Simulation summary

Compound; Case; Functional; Remark; Quadrupole coupling C_Q of ¹⁷O [MHz]; Field-gradient asymmetry η
low-density a-InGaZnO4 model with ρ = 4.75 g·cm⁻³; "O atom (bonded to 1 In, 1 Ga and 1 Zn; 2.06 Å from the defect) at an O vacancy holding two H (charge +2; as one H on metal and a hydroxyl; the missing O was bonded to 2 In and 1 Ga; nearest metals Ga at 1.7 Å, In at 2.0 Å, In at 2.3 Å, In at 3.6 Å and Zn at 4.6 Å)"; DFT (r2SCAN); "such values missed their lab check; a learned potential made the glass"; 4.32; 0.55
a-InGaO (In:Ga = 1:1); "O atom (bonded to 3 In and 1 Ga; 2.66 Å from the defect) at interstitial H (charge +1; as a hydroxyl; nearest metals Ga at 2.4 Å, In at 2.7 Å, Ga at 2.8 Å, In at 2.9 Å and In at 3.1 Å)"; DFT (r2SCAN); "such values missed their lab check; a learned potential made the glass; includes a lasting rearrangement of the glass"; 1.62; 0.40